Calculated properties

compound  space group  theory  remark  mixing enthalpy with respect to Fm-3m Mg2Pt6B and Fm-3m Mg2Pd6B [meV/atom]
Mg2Pd2Pt4B (magnesium palladium platinum boride)  I4/mmm, No. 139  LAK  doubtful: it includes the strain energy of another functional's geometry  -31.16